amorphous SiO2 with a methylated surface, used as a model of SiOCH, having 2.8 Si-CH3 and 1.4 OH per square nanometer, reaction OH* + Si(nBu)(OH)3 → C4H11O3Si* + H2O (Si(nBu)(OH)3 = butyltrihydroxysilane), 1.45 nm² cell, gas at 10 Pa | transition-state theory on ωB97M-V//r2SCAN+rVV10 (remark: r2SCAN+rVV10 missed its lab check on sticking probabilities; one patch of a glass that a learned potential made; the slab may have a lower form; with estimated vibrations) | lg(k/s⁻¹) for the reaction starting from the adsorbed state, 250 °C: -1.6